DFT results

Si(CH3)(OC(CH3)(CHC(CH3)(O))) on Pt(111) by r2SCAN+rVV10//rev-vdW-DF2 (remark: the same calculation in rev-vdW-DF2 missed its lab check) -> formation energy w.r.t. CH4(g) + SiH4(g) + H2O(g) + H2(g) 1.95 eV
cyclo[CH(SiH3)CHCHCHCH]/HfSi(210) (Si termination, b < c < a) by detailed balance with unit sticking on r2SCAN+rVV10//rev-vdW-DF2 (remark: the same calculation in rev-vdW-DF2 missed its lab check on binding energies) -> common logarithm of the desorption rate coefficient k_des in s⁻¹ at 200 °C -3.2, common logarithm of the desorption rate coefficient k_des in s⁻¹ at 300 °C 0.6, common logarithm of the desorption rate coefficient k_des in s⁻¹ at 400 °C 3.2
3C-SiC (space group No. 216), gold-for-silicon substitution, 3C polytype, charge +2, spin 1/2, about C3v symmetry, nucleus: C with 3 Si at 1.88 to 1.91 Å and 1 Au at 2.09 Å, 3.45 Å from the atom with the most spin, mean of 3 alike by HSE06 -> smallest-magnitude principal component of the carbon-13 HFC tensor -3.65 MHz, A(¹³C) principal value (second largest in magnitude) -5.53 MHz, principal ¹³C hyperfine coupling constant of largest magnitude 18.4 MHz, part of the ¹³C hyperfine constant a_iso due to core-electron spin polarization -7.05 MHz
InGaZnO4 in the amorphous state, Zn atom (with a share of the trapped electrons; neighbours O at 2.08, 2.08, 2.08 and 2.30 Å; nearest metal Zn at 2.53 Å; 1.79 Å from the defect) at an O vacancy with one H 3.5 Å away (charge -1; as H on metal; the missing O was bonded to 3 In and 1 Zn; the metals nearest to the vacant site are Zn at 1.5 Å, Zn at 1.7 Å, Zn at 1.8 Å, Zn at 2.4 Å and Zn at 3.2 Å) by HSE06 ΔSCF on r2SCAN geometries (remark: not checked against measurements; a learned potential made the glass; metals trap two of the electrons, and in HSE06 such forms are almost never as stable as charge +1; includes a lasting rearrangement of the glass; without the cell's charged background, about 0.2 eV higher per unit of positive charge) -> zinc 2p core-level binding energy minus its mean value in the film without defects -0.07 eV